Computed values

rhombohedral aluminium trifluoride, ruthenium interstitial / DFT (r2SCAN) / distance from the Ru atom to its nearest neighbour, F (charge +2) 2.04 Å / distance from the Ru atom to its nearest neighbour, F (charge +1) 2.22 Å / distance from the Ru atom to its nearest neighbour, F (charge 0) 2.04 Å / distance from the Ru atom to its nearest neighbour, F (charge -1) 2.09 Å / distance from the Ru atom to its nearest neighbour, F (charge -2) 2.07 Å
CaF2 (space group Fm-3m), Ru on Ca's site / DFT (r2SCAN) (remark: this charge state isn't settled) / distance from the Ru atom to its nearest neighbour, F (charge +4) 1.93 Å / displacement of the Ru atom from the lattice site (charge +4) 0.02 Å / distance from the Ru atom to its nearest neighbour, F (charge +3) 2.01 Å / displacement of the Ru atom from the lattice site (charge +3) 0.00 Å / distance from the Ru atom to its nearest neighbour, F (charge +2) 2.06 Å / displacement of the Ru atom from the lattice site (charge +2) 0.00 Å
sellaite (magnesium difluoride), ruthenium-for-magnesium substitution / DD-RSH-CAM (remark: this charge state isn't settled) / distance from the Ru atom to its nearest neighbour, F (charge -4) 2.39 Å / displacement of the Ru atom from the lattice site (charge -4) 1.79 Å